DFT results

Cs4AuCl3 (space group Cmmm) by r2SCAN+rVV10 -> K0 15 GPa
Ho3P2Se (space group P-3m1) by DFT-r2SCAN -> ρ_calc 7.76 g/cm3, decomposition energy ΔEd (compound minus competing phases) -13 meV atom⁻¹, D(EF) 0.20 per eV per atom
MnP-type iridium monosilicide (space group Pnma) by DFT-r2SCAN -> net spin moment 0.00 μB/atom
NaPrTe2 (space group Fd-3m) by DD-r2SCANH (remark: 4f levels left out) -> computed E_gap 1.99 eV
(010)-oriented Hf2ZrSb surface (space group Cmcm) by DFT-r2SCAN -> work function Φ 3.22 eV
CaZn2P2 (space group P-3m1) by r2SCAN+rVV10 -> K0 77 GPa
Co7Al3 (space group C2/m), (101) surface by DFT-r2SCAN -> work function Φ 4.82 eV
Ni15Ti4O24 (space group P-3m1) by DFT-r2SCAN -> net spin moment 0.37 μB/atom